{"compound": "TaMoN", "space_group": "Cm, No. 8", "system": "(010) slab, 7.3 Å slab", "method": "DFT (LDA)", "work function [eV]": 4.21}
{"compound": "NiPt", "space_group": "I4_1/amd, No. 141", "system": "(001) slab, 7.6 Å slab", "method": "DFT-r2SCAN", "remark": "doubtful", "surface energy [J/m²]": 2.24}
{"compound": "Zr3VIn2C2", "space_group": "P3m1", "method": "MACE-MPA-0 (machine-learned potential)", "energy of formation [eV per atom]": -0.60}
{"compound": "BaMoFeP2", "space_group": "I-4m2", "method": "DFT-PBEsol", "bulk modulus [GPa]": 89}